{"formula": "(0001) face of ruthenium with 25% of its hcp hollows filled by oxygen in a 2×2 superstructure", "case": "surface O atom (bonded to 3 Ru, and to Mo of the adsorbate; level with the adsorbate-free surface's top heavy atom) beside intact adsorbed MoCl5, adsorption density 0.99 nm⁻²", "xc": "r2SCAN+rVV10", "remark": "at best metastable, as a reacted form is lower", "minimum bond distance r_min(O–Ru) [Å]": 2.01, "max. O-Ru bond distance [Å]": 2.04, "d(O–Mo_ads) [Å]": 2.06}